DFT results

According to r2SCAN, LiCo2Ga3O8 [Pmna] has a largest single-site spin moment (m_max) of 0.000 Bohr magnetons. At the MACE-MPA-0 (machine-learned potential) level, intermetallic Mn3CoNi4 [Cmmm, #65] (remark: doubtful: it relaxed to a cell whose proportions differ from the given one's by over 8%) shows a V/N of 12 Å3/atom. In experiments on GaN (F-43m), the static permittivity is 9.4 (zincblende, 300 K). According to PBEsol, zinc-blende gallium nitride has a static k value of 11. At the PBE+D3(BJ) level, ordered WS1.5Se0.5 [P3m1, #156] (remark: without LO-TO splitting) shows a highest-frequency Γ mode without LO–TO splitting of 430 cm-1. According to LDA, CSi3O8 [P3m1] (remark: doubtful: it includes the strain energy of another functional's geometry) has a ΔE_f of -2.4 eV/atom. According to PBE+D3(BJ), Ga2TeSe [R3m] has a shear modulus (VRH average) of 17.67 GPa, a polycrystalline Young's modulus (Hill) of 44.18 GPa, a stiffness matrix element C11 of 79.64 GPa, a stiffness matrix element C12 of 20.11 GPa and a stiffness matrix element C13 of 12.79 GPa. At the GFN1-xTB (tight binding) level, HfSi7C8 [P3m1] shows a V/N of 12 Å3/atom. At the PBE+D3(BJ) level, CdAsTe3 [C2/m, #12] (-3% biaxial (001) strain at constant perpendicular cell length) (remark: doubtful) shows a strain energy of 12.70 meV atom⁻¹. At the optB88-vdW level, α-molybdenum trioxide [Pnma, #62] (remark: doubtful: it includes the strain energy of another functional's geometry) shows a structural energy difference relative to the P21/c form of 27.60 meV atom⁻¹. At the MACE-MPA-0+D3(BJ) (machine-learned potential) level, titanium tin oxide (Ti2SnO6) [C222, #21] (remark: without LO-TO splitting) shows a highest-frequency Γ mode without LO–TO splitting of 881 cm-1. According to PET-OMat-S (machine-learned potential), cesium tin(IV) iodide double perovskite (uniaxially strained by -1% along [111]) has a strain energy of 0.156 meV atom⁻¹ and a uniaxial stress (tension positive) of -0.108 GPa. According to r2SCAN+rVV10, Sn2SbNbO6 [Amm2] has a m_e* of 0.38 m₀. According to PET-OMAD-S (machine-learned potential), magnesium zirconium hydride (MgZrH6) [R-3m, #166] has a V/N of 7 Å3/atom. At the PW91 level, an ultrathin sheet of titanium tin sulfide (TiSnS4) (+2% in-plane biaxial strain) shows an EA of 6.4 eV. According to r2SCAN, an ultrathin sheet of ordered SnSe0.5Te0.5 (+2% in-plane biaxial strain) has an average nearest-neighbor distance ⟨d_NN⟩ of 2.772 Å, an out-of-plane distance between the outermost atoms of 3.095 Å, a minimum first-shell distance around Sn of 2.664 Å and a longest Sn bond length in the first coordination shell of 3.294 Å. According to MACE-MPA-0 (machine-learned potential), intermetallic Ti12Zn2TlSn [P-6m2, #187] has a shear modulus (VRH average) of 23.15 GPa, a polycrystalline Young's modulus (Hill) of 64.98 GPa, a stiffness matrix element C11 of 140.4 GPa, a stiffness matrix element C12 of 126.9 GPa, a stiffness matrix element C13 of 69.61 GPa and a stiffness matrix element C33 of 195.4 GPa. At the SCAN level, zinc germanium nitride [P-6m2, #187] shows a density of states within about 0.2 eV of the Fermi energy of 0.217 states/eV per atom and a mean Fermi velocity ⟨v_F⟩ of 2.953 10⁵ m/s. At the PBEsol level, Ag4HfS4 [I-42m] (remark: doubtful: it includes the strain energy of another functional's geometry) shows a ΔE_f of -0.5 eV/atom. According to PBEsol, Pb3NBi [Pm-3m, #221] (remark: doubtful) has a density of states within about 0.2 eV of the Fermi energy of 0.477 states/eV per atom. According to PET-OMat-S (machine-learned potential), yttrium scandium nitride (Y2Sc3N5) [R-3m, #166] has a ΔE_f of -1.8 eV/atom. According to PBE, intermetallic LaAgAl3 [I4mm, #107] has a V/N of 21 Å3/atom. At the PBEsol level, molybdenum chromium nitride (Mo3CrN4) [P-6m2, #187] shows a V/N of 9 Å3/atom. At the PET-MAD-S 1.6 (machine-learned potential) level, hafnium niobium germanide (HfNbGe4) [F222, #22] (ε_biax = -1.5% in the (001) plane) shows a strain energy of 5.248 meV atom⁻¹ and a mean in-plane stress σ_∥ (positive = tensile) of -3.482 GPa. At the PBE level, magnesium zinc sulfide (MgZn5S6) [Pmm2, #25] shows a calculated band gap of 2.1 eV.